ordered Hf0.5Zr0.5SSe, 2D sheet, biaxial in-plane strain ε = +2%
functional: optB86b-vdW
valence band maximum below the vacuum level: 6.13 eV

diamond (C)
functional: PBEsol
static dielectric constant: 5.8
expt.: static permittivity = 5.7 (diamond, CVD)

WHfSTe3 [P3m1]
functional: PBE
calculated band gap: 0.00 eV

Hf4C3N [No. 221]
functional: PET-OMAD-S (machine-learned potential)
Voigt–Reuss–Hill shear modulus: 172.1 GPa
Hill Young's modulus EH: 416.8 GPa
C11: 540.4 GPa
C12: 90.41 GPa
C44: 143.7 GPa
VRH Poisson's ratio: 0.211